DFT results

| Formula | Space group | Case | Method | Remark | Result |
|---|---|---|---|---|---|
| In2Sb4O8BrCl | No. 139 | - | PBEsol | - | extinction coefficient k at 193 nm 1.882; long-wavelength refractive index n∞ averaged over polarisation directions 2.546 |
| Ga2In2Te3S3 | No. 8 | - | r2SCAN | doubtful | extinction coefficient k at 193 nm 2.246 |
| Ag3Sc2AlO6 | C2/m | - | PBEsol | - | extinction coefficient k at 193 nm 0.946; long-wavelength refractive index n∞ averaged over polarisation directions 2.475 |
| CrIn2O6 | No. 121 | - | r2SCAN | doubtful: two programs disagree under PBEsol | extinction coefficient k at 193 nm 0.920 |
| Be8Se5O3 | No. 8 | - | PBEsol | - | extinction coefficient k at 193 nm 1.883; long-wavelength refractive index n∞ averaged over polarisation directions 2.439 |
| WMoZrO8 | No. 9 | - | r2SCAN | doubtful: two programs disagree under PBEsol | extinction coefficient k at 193 nm 1.306 |
| Ti2PbSnO6 | No. 107 | - | PBEsol | - | extinction coefficient k at 193 nm 2.070; long-wavelength refractive index n∞ averaged over polarisation directions 2.632 |
| TaInO4 | No. 12 | - | PBEsol | doubtful: two programs disagree under PBEsol | extinction coefficient k at 193 nm 1.350 |
| TiZrO4 | No. 26 | - | r2SCAN | doubtful: two programs disagree under PBEsol | extinction coefficient k at 193 nm 1.123 |
| Yb6O6SeS2 | P-31m | - | PBEsol | - | extinction coefficient k at 193 nm 1.366; long-wavelength refractive index n∞ averaged over polarisation directions 2.309; birefringence (ne − no) -0.021 |
| Ta2Sr3O8 | No. 166 | - | PBEsol | doubtful: two programs disagree under PBEsol | extinction coefficient k at 193 nm 1.228 |
| wurtzite GaN | - | Hf_Ga, 1 in 18 | PBEsol | doubtful | extinction coefficient k at 193 nm 1.639 |
| Ir2SrBaO6 | No. 156 | - | PBEsol | doubtful: two programs disagree under PBEsol | extinction coefficient k at 193 nm 1.276 |